Relaxed structures from a DFT study of interstitial C near the interface of nitrided SiO2 on the polar faces of 4H-SiC

They can include metastable forms and reference structures, such as a clean host or a free molecule. Learned potentials proposed many of the starting structures, and made any amorphous part.

A periodic cell (C84H3N13O62Si122, charge +1, net moment 1 μB), relaxed in r2SCAN:
284
Lattice="11.0972 0 0 -0.4268 11.089 0 -0.4669 -0.38 26.8402" pbc="T T T"
C 7.984 0.696 0.543
C 2.024 2.051 0.716
C 3.295 7.29 0.698
C 0.211 7.939 0.691
C 10.128 2.929 0.806
C 6.337 6.514 0.766
N 5.005 1.371 0.921
C 1.22 5.051 0.868
N 8.382 8.775 0.905
N 5.408 9.557 0.867
N 2.451 10.241 0.939
N 10.544 10.961 0.901
N 7.094 3.602 0.971
N 4.195 4.278 0.973
N 9.253 5.814 1
Si 9.73 1.125 1.317
Si 5.029 7.851 1.303
Si 1.998 8.546 1.337
Si 10.051 9.281 1.309
Si 7.105 9.999 1.262
Si 1.577 0.315 1.367
Si 6.679 1.897 1.357
Si 3.758 2.582 1.365
Si 0.766 3.325 1.433
Si 8.776 4.127 1.439
Si 5.842 4.769 1.444
Si 2.948 5.51 1.429
Si 8.053 7.066 1.413
Si 4.14 10.751 1.365
Si -0.155 6.241 1.473
C 9.684 1.126 3.217
C 6.711 1.851 3.244
C 4.995 7.769 3.208
C 1.994 8.491 3.231
C 10.129 9.232 3.217
C 7.131 10.023 3.188
C 1.58 0.372 3.253
C 3.713 2.586 3.259
C 0.747 3.328 3.296
C 8.832 4.082 3.302
C 5.857 4.824 3.305
C 2.885 5.561 3.295
C -0.118 6.282 3.319
C 7.981 7.048 3.283
C 4.144 10.728 3.25
Si 6.277 0.135 3.882
Si 3.289 0.864 3.895
Si 0.302 1.599 3.889
Si 8.408 2.347 3.894
Si 5.427 3.084 3.902
Si 2.455 3.824 3.916
Si 10.549 4.555 3.927
Si 7.558 5.322 3.928
Si 4.584 6.058 3.912
Si 1.593 6.782 3.912
Si 9.692 7.532 3.911
Si 6.702 8.292 3.867
Si 3.711 9.002 3.87
Si 0.724 9.733 3.88
Si 8.839 10.481 3.852
C 6.278 0.133 5.782
C 3.292 0.869 5.788
C 0.302 1.602 5.779
C 8.414 2.346 5.785
C 5.434 3.089 5.79
C 2.45 3.83 5.798
C 10.551 4.564 5.804
C 7.559 5.319 5.806
C 4.582 6.059 5.796
C 1.59 6.786 5.8
C 9.69 7.532 5.795
C 6.698 8.278 5.773
C 3.712 9 5.776
C 0.729 9.732 5.776
C 8.838 10.475 5.757
Si 1.584 0.366 6.401
Si 9.692 1.105 6.396
Si 6.709 1.855 6.418
Si 3.729 2.596 6.413
Si 0.738 3.331 6.41
Si 8.836 4.079 6.41
Si 5.854 4.819 6.424
Si 2.878 5.559 6.418
Si -0.125 6.299 6.414
Si 7.981 7.045 6.421
Si 4.996 7.78 6.42
Si 2.01 8.509 6.425
Si 10.12 9.254 6.414
Si 7.131 9.994 6.409
Si 4.143 10.725 6.415
C 1.586 0.363 8.282
C 9.692 1.102 8.276
C 6.708 1.86 8.307
C 3.735 2.601 8.292
C 0.739 3.335 8.291
C 8.83 4.087 8.282
C 5.85 4.819 8.312
C 2.88 5.561 8.297
C -0.131 6.307 8.29
C 7.983 7.043 8.314
C 4.995 7.776 8.312
C 2.008 8.509 8.323
C 10.121 9.258 8.308
C 7.129 9.993 8.303
C 4.141 10.725 8.312
Si -0.114 -0.107 8.938
Si 7.989 0.627 8.937
Si 5 1.364 8.942
Si 2.037 2.077 8.891
Si 10.097 2.835 8.871
Si 7.134 3.59 8.938
Si 1.166 5.093 8.894
Si 9.271 5.803 8.936
Si 6.275 6.545 8.947
Si 8.415 8.771 8.943
Si 5.423 9.494 8.949
Si 4.147 4.325 8.951
Si 3.291 7.278 8.96
Si 0.295 8.02 8.955
Si 2.433 10.233 8.958
C 10.088 2.836 10.72
C -0.107 -0.096 10.844
C 7.991 0.634 10.835
C 4.994 1.367 10.837
C 2.046 2.068 10.753
C 7.141 3.598 10.833
C 1.167 5.107 10.756
C 9.274 5.802 10.839
C 6.277 6.547 10.842
C 8.417 8.78 10.838
C 5.416 9.486 10.85
C 4.148 4.329 10.86
C 3.281 7.272 10.867
C 0.282 8.018 10.865
C 2.425 10.23 10.87
Si 0.733 3.336 11.16
Si 9.711 1.145 11.443
Si 6.702 1.874 11.446
Si 8.867 4.066 11.444
Si 7.991 7.05 11.444
Si 1.591 0.396 11.51
Si 3.705 2.601 11.468
Si 5.867 4.824 11.482
Si 2.846 5.542 11.495
Si -0.119 6.278 11.495
Si 4.988 7.755 11.498
Si 1.986 8.497 11.496
Si 10.12 9.282 11.483
Si 7.121 10.001 11.461
Si 4.141 10.729 11.469
C 0.737 3.329 12.885
C 9.728 1.173 13.343
C 6.687 1.886 13.316
C 8.001 7.061 13.309
C 3.691 2.613 13.378
C 8.904 4.053 13.364
C 5.907 4.835 13.395
C 2.827 5.506 13.435
C 4.971 7.728 13.42
C 1.97 8.489 13.383
C 10.115 9.315 13.394
C 7.113 10.011 13.35
C 4.138 10.716 13.361
C 1.595 0.419 13.503
C -0.125 6.255 13.453
Si 0.36 1.841 13.911
Si 8.409 2.362 13.933
Si 2.216 3.739 13.9
Si -0.371 4.385 13.911
Si 7.664 5.333 13.93
Si 3.686 8.988 13.939
Si 6.257 0.163 13.954
Si 3.336 0.892 14.019
Si 5.425 3.131 13.99
Si 9.679 7.587 13.964
Si 6.701 8.266 13.98
Si 8.807 10.556 13.953
Si 4.555 5.971 14.053
Si 1.57 6.737 14.091
Si 0.719 9.749 14.083
C 0.738 3.303 15.207
O 7.953 5.454 15.548
H 6.712 8.258 15.462
O 3.642 0.976 15.646
O 8.392 2.195 15.576
O 3.491 8.952 15.565
O 8.56 10.739 15.592
N 6.303 0.413 15.702
O 4.559 5.7 15.697
N 9.509 7.781 15.68
N 5.38 3.111 15.752
N 0.736 9.438 15.837
N 1.638 6.805 15.874
Si 7.927 0.756 16.195
Si 5.063 1.475 16.3
H 0.723 3.278 16.296
Si 2.137 8.449 16.305
Si 8.996 6.32 16.431
Si 5.007 4.505 16.718
O 10.366 5.448 16.708
Si -0.624 8.783 16.713
Si 0.615 6.265 17.183
O 6.12 5.166 17.714
O 0.033 7.693 17.74
O 7.92 0.863 17.779
O 3.894 3.954 17.806
O 8.24 6.762 17.764
O 2.603 8.433 17.835
O 9.74 9.684 17.85
O 4.919 1.545 17.922
Si 6.879 6.341 18.504
O 1.152 5.664 18.618
Si 3.99 2.624 18.736
O 5.974 7.681 18.673
O 0.304 0.639 18.814
O 2.521 2 18.961
Si 10.015 10.48 19.223
Si 7.635 0.407 19.283
Si 2.485 8.86 19.37
O 6.056 10.341 19.384
O 2.108 10.431 19.402
Si 1.74 0.746 19.563
Si 5.551 8.824 19.726
O 9.022 -0.193 19.821
O 7.421 5.811 19.929
Si 0.682 6.396 20.023
O 3.97 8.764 20.009
O 7.401 1.764 20.133
O 10.132 6.261 20.137
O 1.445 7.848 20.109
O 4.609 2.894 20.199
O -0.376 9.817 20.567
Si 8.796 5.551 20.732
O 8.932 3.931 20.902
O 6.266 8.405 21.143
O 1.426 0.883 21.163
Si 7.9 2.744 21.331
O 1.175 5.654 21.385
Si 5.102 2.716 21.718
Si 0.22 10.694 21.819
O 6.54 3.456 21.877
O 5.417 1.18 22.144
O 8.502 6.217 22.195
O 7.644 10.396 22.195
Si 6.491 9.324 22.417
O 8.607 1.853 22.493
O 3.959 3.208 22.737
O 10.537 0.089 22.76
O 1.26 9.919 22.794
Si 8.993 0.374 23.012
Si 1.256 5.797 22.985
O 5.159 9.904 23.068
O 2.278 6.957 23.441
Si 5.218 0.335 23.502
Si 7.705 6.402 23.544
O 1.783 4.396 23.565
O 6.337 5.582 23.68
O -0.152 6.13 23.706
C 7.116 8.232 23.845
O 3.667 0.321 23.853
Si 3.124 3.66 24.038
Si 2.035 10.382 24.148
O 8.648 0.056 24.57
O 4.574 7.269 24.572
O 6.143 0.836 24.748
O 4.133 4.642 24.841
O 8.622 6.385 24.835
Si 2.986 7.544 24.759
Si 5.227 5.808 24.851
O 7.106 8.675 24.947
O 2.661 9.101 24.884
O 2.592 2.513 25.037
O 1.491 0.095 25.145
Si 10.159 6.003 25.113
O -0.092 2.09 25.206
O 8.244 2.384 25.356
Si 7.593 0.87 25.52
O 10.046 4.424 25.461
Si 1.394 1.621 25.688
Si 9.729 2.879 25.835
O 2.557 6.742 26.107
O -0.304 7.142 26.108
O 6.09 5.895 26.198
H 0.805 4.668 26.619

A periodic cell (C84H3N13O62Si122, charge +1, net moment 1 μB), relaxed in r2SCAN:
284
Lattice="11.0972 0 0 -0.4268 11.089 0 -0.4669 -0.38 26.8402" pbc="T T T"
C 7.963 0.693 0.621
C 2.021 2.063 0.726
C 3.276 7.291 0.703
C 0.196 7.949 0.697
C 10.113 2.938 0.804
C 6.331 6.518 0.762
N 4.999 1.382 0.935
C 1.201 5.06 0.864
N 8.362 8.791 0.902
N 5.397 9.566 0.881
N 2.442 10.254 0.949
N 10.533 10.979 0.919
N 7.088 3.603 0.971
N 4.184 4.287 0.977
N 9.241 5.826 1.012
Si 5.016 7.851 1.297
Si 1.985 8.552 1.344
Si 10.037 9.289 1.317
Si 7.085 9.987 1.307
Si 1.574 0.328 1.381
Si 9.733 1.14 1.356
Si 6.653 1.916 1.4
Si 3.749 2.596 1.38
Si 0.757 3.337 1.438
Si 8.768 4.143 1.449
Si 5.831 4.781 1.444
Si 2.933 5.518 1.435
Si 8.038 7.075 1.419
Si 4.129 10.758 1.381
Si -0.167 6.253 1.48
C 9.677 1.137 3.238
C 4.987 7.774 3.209
C 1.986 8.5 3.237
C 10.12 9.241 3.223
C 7.121 10.027 3.212
C 1.573 0.381 3.263
C 6.703 1.86 3.27
C 3.707 2.594 3.27
C 0.738 3.336 3.299
C 8.825 4.089 3.309
C 5.851 4.829 3.307
C 2.875 5.565 3.299
C -0.125 6.289 3.326
C 7.974 7.058 3.288
C 4.136 10.736 3.262
Si 6.267 0.14 3.902
Si 3.283 0.872 3.908
Si 0.299 1.608 3.905
Si 8.402 2.359 3.913
Si 5.416 3.097 3.919
Si 2.447 3.833 3.925
Si 10.542 4.565 3.936
Si 7.551 5.331 3.935
Si 4.576 6.064 3.916
Si 1.586 6.789 3.919
Si 9.685 7.539 3.92
Si 6.692 8.293 3.881
Si 3.704 9.007 3.878
Si 0.718 9.74 3.888
Si 8.834 10.486 3.869
C 6.273 0.14 5.795
C 3.289 0.876 5.797
C 0.299 1.61 5.789
C 8.41 2.354 5.797
C 5.429 3.097 5.8
C 2.445 3.837 5.804
C 10.547 4.571 5.81
C 7.555 5.327 5.811
C 4.578 6.065 5.799
C 1.586 6.793 5.805
C 9.687 7.539 5.801
C 6.693 8.283 5.782
C 3.709 9.006 5.781
C 0.726 9.739 5.782
C 8.835 10.482 5.767
Si 1.581 0.372 6.411
Si 9.69 1.113 6.408
Si 6.705 1.863 6.43
Si 3.724 2.603 6.423
Si 0.735 3.338 6.42
Si 8.832 4.088 6.419
Si 5.85 4.828 6.433
Si 2.874 5.566 6.425
Si -0.128 6.307 6.421
Si 7.978 7.052 6.43
Si 4.992 7.786 6.428
Si 2.007 8.515 6.432
Si 10.117 9.26 6.423
Si 7.127 10 6.42
Si 4.139 10.731 6.426
C 1.587 0.369 8.288
C 9.693 1.108 8.283
C 6.708 1.866 8.315
C 3.734 2.607 8.298
C 0.739 3.341 8.297
C 8.83 4.093 8.287
C 5.85 4.826 8.317
C 2.88 5.566 8.301
C -0.13 6.313 8.294
C 7.984 7.049 8.318
C 4.994 7.782 8.317
C 2.008 8.516 8.328
C 10.122 9.264 8.313
C 7.129 9.998 8.309
C 4.141 10.731 8.319
Si -0.112 -0.101 8.944
Si 7.989 0.633 8.943
Si 4.999 1.37 8.949
Si 2.037 2.083 8.898
Si 10.097 2.843 8.876
Si 7.134 3.598 8.944
Si 1.167 5.099 8.899
Si 9.271 5.81 8.941
Si 8.416 8.777 8.949
Si 4.147 4.331 8.956
Si 6.275 6.552 8.952
Si 3.291 7.284 8.965
Si 0.296 8.026 8.96
Si 5.423 9.5 8.955
Si 2.433 10.239 8.965
C 10.093 2.843 10.724
C -0.101 -0.091 10.848
C 7.995 0.639 10.838
C 4.998 1.372 10.842
C 2.051 2.073 10.758
C 7.144 3.603 10.836
C 1.171 5.111 10.759
C 9.277 5.808 10.84
C 6.282 6.552 10.845
C 8.422 8.785 10.841
C 4.153 4.333 10.863
C 3.286 7.276 10.871
C 0.287 8.023 10.867
C 5.421 9.491 10.854
C 2.43 10.235 10.876
Si 0.739 3.34 11.164
Si 9.717 1.15 11.443
Si 6.707 1.879 11.448
Si 8.872 4.072 11.445
Si 7.997 7.055 11.446
Si 1.597 0.4 11.515
Si 3.711 2.606 11.473
Si 5.872 4.829 11.484
Si 2.851 5.546 11.498
Si -0.116 6.281 11.495
Si 4.993 7.759 11.501
Si 1.991 8.501 11.499
Si 10.128 9.286 11.485
Si 7.128 10.005 11.463
Si 4.148 10.732 11.474
C 0.744 3.334 12.888
C 9.737 1.178 13.339
C 6.695 1.891 13.317
C 8.008 7.066 13.311
C 7.124 10.015 13.35
C 3.699 2.618 13.383
C 8.91 4.06 13.363
C 5.913 4.841 13.396
C 2.835 5.509 13.435
C -0.122 6.258 13.447
C 4.979 7.732 13.421
C 1.978 8.491 13.385
C 10.129 9.318 13.395
C 4.149 10.719 13.366
C 1.604 0.423 13.511
Si 0.368 1.846 13.913
Si 8.419 2.369 13.925
Si 2.223 3.743 13.903
Si -0.366 4.389 13.911
Si 7.67 5.339 13.931
Si 3.696 8.99 13.939
Si 8.822 10.559 13.944
Si 6.272 0.166 13.954
Si 3.349 0.896 14.023
Si 5.435 3.138 13.99
Si 9.688 7.591 13.964
Si 6.709 8.271 13.981
Si 4.562 5.975 14.056
Si 1.572 6.733 14.084
Si 0.733 9.751 14.088
C 0.742 3.31 15.21
O 7.955 5.463 15.55
H 6.72 8.266 15.463
O 3.669 0.981 15.649
O 8.413 2.206 15.566
O 3.501 8.947 15.564
O 8.588 10.743 15.583
N 6.334 0.418 15.703
O 4.571 5.702 15.701
N 9.521 7.786 15.679
N 5.402 3.12 15.752
N 0.757 9.433 15.844
N 1.628 6.788 15.861
Si 7.961 0.765 16.182
Si 5.094 1.48 16.293
H 0.726 3.286 16.299
Si 2.153 8.417 16.294
Si 8.992 6.334 16.436
Si 5.032 4.514 16.724
O 10.356 5.455 16.725
Si -0.611 8.787 16.711
Si 0.615 6.264 17.186
O 6.14 5.181 17.721
O 0.047 7.701 17.742
O 8.008 0.876 17.764
O 3.931 3.957 17.822
O 8.229 6.801 17.755
O 2.653 8.302 17.812
O 9.746 9.696 17.843
O 4.965 1.546 17.915
Si 6.865 6.391 18.499
O 1.153 5.662 18.622
O 5.925 7.711 18.619
Si 3.998 2.6 18.71
O 0.25 0.689 18.836
O 2.515 1.974 18.819
Si 7.637 0.412 19.244
O 2.037 10.383 19.174
Si 10.001 10.49 19.216
Si 2.486 8.833 19.308
O 6.04 10.377 19.274
Si 1.754 0.723 19.443
Si 5.536 8.875 19.671
O 9.004 -0.208 19.847
O 7.406 5.916 19.945
Si 0.682 6.401 20.025
O 3.956 8.85 19.986
O 7.379 1.767 20.089
O 10.133 6.286 20.115
O 1.464 7.847 20.104
O 4.538 2.784 20.217
O -0.348 9.814 20.532
Si 8.787 5.595 20.722
O 8.883 3.957 20.779
O 6.293 8.479 21.047
O 1.607 0.811 21.073
Si 7.856 2.799 21.244
O 1.158 5.665 21.398
Si 5.082 2.633 21.72
Si 0.315 10.696 21.739
O 6.488 3.441 21.832
O 5.456 1.103 22.152
O 8.568 6.143 22.221
O 7.575 10.451 22.227
O 8.6 1.928 22.423
Si 6.578 9.182 22.442
O 10.6 0.245 22.561
Si 9.046 0.439 22.751
O 3.965 3.113 22.763
O 1.243 9.922 22.81
Si 1.267 5.782 23
O 5.248 9.774 23.126
O 7.303 8.166 23.419
Si 5.268 0.202 23.473
O 1.815 4.373 23.549
Si 7.717 6.61 23.488
O 2.314 6.927 23.451
O 6.389 5.703 23.67
O -0.124 6.103 23.75
O 3.727 0.229 23.872
Si 3.169 3.671 24.043
Si 2.035 10.363 24.165
C 8.901 -0.234 24.65
O 6.222 0.712 24.723
O 4.576 7.322 24.674
O 4.19 4.685 24.779
Si 5.284 5.869 24.831
O 8.618 6.569 24.808
Si 2.977 7.523 24.79
O 2.571 9.064 24.929
O 9.161 9.973 25.003
O 1.504 0.139 25.125
O 2.647 2.539 25.076
Si 10.095 6.042 25.106
O -0.052 2.146 25.212
O 8.336 2.202 25.293
O 9.9 4.446 25.442
Si 7.535 0.823 25.652
Si 1.433 1.656 25.698
Si 9.741 2.89 25.834
O 2.523 6.706 26.123
O -0.306 7.126 26.13
O 6.117 5.876 26.208
H 0.781 4.691 26.613

A periodic cell (C84H3N13O62Si122, charge +1, net moment 1 μB), relaxed in r2SCAN:
284
Lattice="11.0972 0 0 -0.4268 11.089 0 -0.4669 -0.38 26.8402" pbc="T T T"
C 7.976 0.724 0.536
C 3.295 7.308 0.687
C 0.214 7.983 0.696
C 2.013 2.129 0.767
C 10.104 2.977 0.801
C 6.344 6.522 0.786
N 4.992 1.411 0.927
C 1.196 5.096 0.873
N 8.367 8.809 0.898
N 5.396 9.589 0.863
N 2.429 10.291 0.899
N 10.53 11.003 0.922
N 7.084 3.636 0.985
N 4.184 4.315 0.984
N 9.238 5.859 1.04
Si 9.708 1.165 1.323
Si 5.028 7.873 1.288
Si 1.99 8.574 1.328
Si 10.036 9.313 1.312
Si 7.096 10.029 1.264
Si 1.555 0.355 1.399
Si 6.675 1.93 1.358
Si 3.765 2.629 1.404
Si 2.934 5.546 1.44
Si 8.041 7.105 1.437
Si 4.135 10.788 1.364
Si 0.724 3.39 1.469
Si 8.756 4.173 1.462
Si 5.835 4.8 1.47
Si -0.175 6.289 1.487
C 9.672 1.161 3.22
C 6.702 1.878 3.247
C 4.991 7.793 3.201
C 1.993 8.524 3.222
C 10.12 9.262 3.218
C 7.12 10.052 3.189
C 4.131 10.756 3.246
C 1.574 0.406 3.264
C 3.707 2.616 3.279
C 0.73 3.365 3.315
C 8.82 4.114 3.318
C 5.846 4.847 3.323
C 2.873 5.589 3.301
C -0.126 6.316 3.331
C 7.973 7.084 3.301
Si 6.269 0.162 3.886
Si 3.285 0.892 3.909
Si 0.286 1.63 3.902
Si 8.396 2.376 3.906
Si 5.423 3.11 3.921
Si 2.446 3.856 3.931
Si 10.533 4.593 3.947
Si 7.547 5.354 3.944
Si 4.576 6.085 3.92
Si 1.585 6.813 3.919
Si 9.682 7.564 3.926
Si 6.692 8.322 3.876
Si 3.708 9.027 3.87
Si 0.717 9.758 3.883
Si 8.829 10.51 3.856
C 6.268 0.156 5.783
C 3.285 0.891 5.794
C 0.293 1.625 5.785
C 8.405 2.369 5.792
C 5.427 3.11 5.801
C 2.441 3.854 5.806
C 10.541 4.59 5.816
C 7.55 5.343 5.816
C 4.573 6.082 5.801
C 1.582 6.811 5.803
C 9.682 7.557 5.804
C 6.687 8.302 5.778
C 3.706 9.022 5.774
C 0.722 9.754 5.775
C 8.829 10.499 5.758
Si 1.576 0.387 6.407
Si 9.682 1.127 6.404
Si 6.7 1.875 6.428
Si 3.721 2.618 6.423
Si 0.729 3.354 6.42
Si 8.825 4.102 6.421
Si 5.845 4.842 6.434
Si 2.87 5.583 6.426
Si -0.133 6.324 6.424
Si 7.972 7.069 6.43
Si 4.988 7.802 6.427
Si 2.004 8.532 6.43
Si 10.112 9.277 6.42
Si 7.121 10.017 6.414
Si 4.136 10.745 6.421
C 1.579 0.379 8.283
C 9.685 1.118 8.278
C 6.701 1.875 8.312
C 3.727 2.617 8.296
C 0.731 3.35 8.295
C 8.822 4.103 8.287
C 5.842 4.835 8.317
C 2.873 5.577 8.301
C -0.137 6.324 8.295
C 7.975 7.06 8.318
C 4.987 7.792 8.314
C 2.002 8.526 8.324
C 10.115 9.275 8.309
C 7.122 10.009 8.305
C 4.135 10.74 8.313
Si -0.121 -0.092 8.941
Si 7.982 0.642 8.941
Si 4.992 1.379 8.946
Si 2.029 2.092 8.896
Si 10.088 2.851 8.875
Si 7.125 3.606 8.944
Si 1.159 5.109 8.899
Si 9.263 5.819 8.94
Si 8.407 8.786 8.946
Si 4.138 4.34 8.957
Si 6.266 6.56 8.952
Si 3.283 7.293 8.964
Si 0.288 8.036 8.958
Si 5.415 9.508 8.953
Si 2.425 10.249 8.961
C 10.083 2.846 10.721
C -0.113 -0.088 10.844
C 7.984 0.643 10.835
C 4.988 1.375 10.839
C 2.04 2.077 10.754
C 7.133 3.607 10.836
C 1.162 5.115 10.758
C 9.267 5.811 10.838
C 6.27 6.554 10.845
C 8.411 8.788 10.838
C 4.142 4.337 10.862
C 3.276 7.28 10.869
C 0.276 8.028 10.864
C 5.41 9.494 10.851
C 2.419 10.239 10.87
Si 0.729 3.343 11.161
Si 9.706 1.153 11.442
Si 6.696 1.881 11.447
Si 8.862 4.074 11.444
Si 7.985 7.056 11.443
Si 1.585 0.403 11.51
Si 3.699 2.608 11.47
Si 5.86 4.83 11.486
Si 2.842 5.549 11.498
Si -0.124 6.285 11.493
Si 4.982 7.76 11.502
Si 1.982 8.505 11.495
Si 10.115 9.289 11.482
Si 7.116 10.008 11.46
Si 4.136 10.735 11.469
C 0.732 3.333 12.885
C 9.723 1.177 13.338
C 6.681 1.888 13.314
C 7.992 7.061 13.307
C 7.108 10.013 13.345
C 3.684 2.614 13.379
C 8.899 4.057 13.36
C 5.899 4.835 13.4
C 2.824 5.507 13.436
C -0.13 6.257 13.444
C 4.966 7.728 13.425
C 1.966 8.491 13.379
C 10.109 9.315 13.392
C 4.134 10.717 13.359
C 1.588 0.42 13.501
Si 6.254 0.163 13.948
Si 0.355 1.843 13.908
Si 8.404 2.366 13.926
Si 2.21 3.74 13.901
Si -0.377 4.387 13.908
Si 7.656 5.333 13.929
Si 3.683 8.989 13.938
Si 8.803 10.559 13.945
Si 3.329 0.891 14.015
Si 5.419 3.129 13.993
Si 9.672 7.581 13.955
Si 6.697 8.269 13.98
Si 4.55 5.967 14.067
Si 1.565 6.736 14.083
Si 0.715 9.747 14.076
C 0.732 3.304 15.205
O 7.942 5.446 15.546
H 6.713 8.265 15.462
O 3.633 0.964 15.642
O 8.386 2.204 15.567
O 3.487 8.949 15.564
O 8.555 10.747 15.579
N 6.303 0.407 15.695
O 4.556 5.679 15.712
N 9.502 7.758 15.668
N 5.371 3.096 15.755
N 0.734 9.425 15.827
N 1.633 6.796 15.862
Si 7.926 0.763 16.184
Si 5.057 1.457 16.294
H 0.715 3.279 16.295
Si 2.133 8.435 16.294
Si 8.99 6.303 16.432
Si 5.011 4.483 16.735
O 10.365 5.433 16.698
Si -0.624 8.754 16.686
Si 0.615 6.249 17.172
O 6.138 5.122 17.725
O 0.029 7.677 17.732
O 7.941 0.88 17.766
O 3.908 3.918 17.835
O 8.244 6.736 17.772
O 2.589 8.404 17.825
O 9.705 9.668 17.78
O 4.912 1.501 17.914
Si 6.889 6.303 18.523
O 1.176 5.627 18.588
O 5.953 7.625 18.651
O 0.29 0.604 18.779
Si 4.012 2.579 18.752
O 2.538 1.964 19.015
Si 7.62 0.358 19.244
Si 9.982 10.443 19.153
O 6.028 10.313 19.257
Si 2.473 8.81 19.363
O 2.068 10.379 19.405
Si 1.717 0.705 19.546
Si 5.541 8.808 19.675
O 8.999 -0.261 19.786
O 7.449 5.764 19.943
Si 0.705 6.312 20.016
O 3.96 8.75 19.984
O 7.409 1.684 20.143
O 10.165 6.157 20.105
O 1.463 7.768 20.111
O 4.686 2.817 20.201
O -0.416 9.713 20.463
Si 8.83 5.461 20.736
O 8.963 3.83 20.862
O 1.34 0.804 21.145
O 6.266 8.428 21.058
Si 7.993 2.618 21.339
O 1.199 5.548 21.377
Si 5.199 2.547 21.699
Si 0.224 10.529 21.709
O 6.629 3.266 21.96
O 5.456 0.984 22.077
O 8.633 6.077 22.214
O 7.672 10.277 22.228
O 8.8 1.695 22.424
O 1.43 9.682 22.448
Si 6.587 9.111 22.459
O 4.042 3.002 22.728
O 10.631 -0.206 22.831
Si 9.063 0.203 23.008
Si 1.34 5.657 22.975
O 5.285 9.75 23.176
O 2.433 6.768 23.393
O 7.138 7.979 23.408
Si 5.298 0.185 23.468
O 1.905 4.26 23.549
Si 7.779 6.522 23.487
O 3.69 0.161 23.767
O 6.62 5.423 23.784
O -0.007 6.037 23.772
Si 2.253 10.007 23.791
Si 3.259 3.537 24.011
O 8.704 0.015 24.596
O 4.728 7.047 24.576
O 6.166 0.799 24.71
O 8.747 6.745 24.743
Si 3.16 7.314 24.714
O 2.943 8.901 24.686
O 4.313 4.462 24.817
Si 5.442 5.627 24.856
C 0.789 10.343 24.905
O 2.67 2.371 25.016
Si 10.162 6.117 25.096
O -0.032 2.46 25.197
O 8.252 2.371 25.316
O 0.858 0.257 25.456
Si 7.616 0.851 25.492
O 9.807 4.581 25.502
Si 1.352 1.915 25.801
Si 9.652 3.017 25.84
O 2.607 6.679 26.097
O -0.223 7.18 26.126
O 6.192 5.786 26.266
H 0.76 4.727 26.62
